At the PBEsol+D3(BJ) level, AsIn2P (space group P3m1, No. 156) shows a heat of formation of -0.1 eV atom⁻¹.